Computed values

With r2SCAN+U, we obtain for a (001) slab of CuMg₂V₂O₈ in P2₁/c a surface energy of 1.0 J/m².
Calculations on a (0001) slab of PbNi₆Mn₂Te₃O₁₈ in P6₃/m with r2SCAN+U (remark: may be polar) yield a surface energy of 1.3 J/m².
Calculations on ordered Cd₀.₇₅Zn₀.₂₅Te in I-42m with r2SCAN+rVV10 yield a calculated density of 5.73 g/cm³, an energy above the convex hull of competing phases of 4 meV atom⁻¹ and a cohesive energy of the solid of 2.46 eV/atom.
Calculations on Zr2Zn2Al in Cmmm with DFT (r2SCAN) yield an elongation of the Wulff shape of 1.09, an equilibrium morphology flatness of 1.07, a largest {hkl} Wulff area fraction of 40 %, an average surface energy γ_avg of the Wulff particle of 1.724 J/m², an E_form (5 nm NP) of -0.182 eV/atom and a Wadell sphericity of the Wulff polyhedron of 0.94.
With DFT (r2SCAN), we obtain for the (101) surface of ZrCuSi in Pnma a surface energy of 2.0 J/m².
With DFT (r2SCAN), we obtain for a (010) slab of Mg₂CdSe₃ in Cmc2₁ a surface energy of 0.4 J/m².
Calculations on ZrTa2C3 in Immm with DFT (r2SCAN) yield a bulk modulus B of 302 GPa.
Calculations on HfMoN in P4/nmm with r2SCAN+rVV10 yield an E_f of -1.3 eV/atom.
Calculations on the (101) surface of La2ZrO5 in Pnma with the study of adsorption in HSE06+D4 (starting from r2SCAN's structures) yield a ΔE_ads of F (HSE06-D4) of 0.73 eV.
With r2SCAN+rVV10, we obtain for Hf₃Ni₃Sb₄ in I-43d a calculated density of 10.87 g/cm³, an energy above the convex hull of competing phases of 25 meV atom⁻¹ and a cohesive energy of the solid of 5.23 eV/atom.
Calculations on a (114) slab of Fe₃Co₄Si in I4/mmm with DFT (r2SCAN) yield a surface energy of 2.5 J/m².
Calculations on NbRuB in Cmcm with DFT (r2SCAN) yield a modulus of rigidity (G) of 138 GPa and a tensile modulus of 352 GPa.